InGa2AlO6 in No. 146, neutral Ga antisite on the In site, 40-atom cell, from the pure elements by r2SCAN (remark: doubtful: it includes the strain energy of another functional's geometry) => formation energy E_f -0.57 eV
SrCa3Zn2N4 in Amm2 by MACE-MPA-0 (machine-learned potential) => E_f -0.70 eV atom⁻¹